N12 run on cobalt metaborate (CoB2O4) in C2/c, magnetic configuration: parallel finished: largest spin moment on one atom = 2.525 μB
HSE06 hybrid DFT run on BaCaRuInO6 in F-43m, on the lattice of BaCaRuAlO6 finished: largest spin moment on one atom = 1.734 μB